Calculated properties

DFT (PBEsol) gives zinc-blende AlAs in F-43m (-0.5% biaxial strain in the (111) plane) an elastic strain energy of 0.591 meV/atom and a mean in-plane normal stress in the tension-positive convention of -0.804 GPa.